crystal & symmetry & system & theory & remark & work function [eV] \\
\hline
Pt$_{2}$MoSi$_{2}$Ge & - & (010) slab, thickness: approx. 9 Å, indexing: ordered cell & HSE12s & - & 4.14 \\
HfMoO4 & Cmmm & (100) surface, 6.7 Å film & PBEsol+SOC & doubtful & 4.77 \\
Pt$_{2}$B (10$\bar{1}$1) surface & P6$_{3}$/mmc & 9.8 Å thick film & optPBE-vdW & - & 5.26 \\
SnTiS$_{2}$Se$_{2}$ (110) surface & Imm2 & 5.1 Å thick film & HSE06 & doubtful: this k-mesh is coarse for a metal & 4.93 \\
Ni$_{5}$Pd$_{2}$Pt$_{2}$ (100) surface & C2/m & 5.2 Å thick film & PBEsol & - & 4.84 \\
Hf1 Mo1 Se8 Sn2 & - & Bi dopant on a Sn site (BiSn) in a sheet, 1 in 6 & MS1 & doubtful: a reported test of magnetic order or of stability may not show what is said of it & 5.33 \\
In$_{2}$PdSr$_{2}$ (001) surface & C2/m & 11.0 Å thick film & LDA & - & 2.65 \\
WTa$_{10}$ (100) surface & C2/m & 11.7 Å thick film & HSE06 & - & 3.57 \\
ReFeSr$_{2}$O$_{6}$ (100) surface & I4/m & 11.0 Å thick film & PBEsol & doubtful & 3.83 \\
Co$_{2}$Te$_{2}$ClBr & Pmm2 & two-dimensional crystal, layer number N = 1 & r²SCAN+rVV10 & doubtful & 6.38 \\
CoNbP (10$\bar{1}$0) surface & P$\bar{6}$2m & 15.6 Å thick film & PBEsol & - & 3.88 \\
BaSr2Pd & Cmcm & (001) surface, 10.4 Å film & r2SCAN & - & 2.48 \\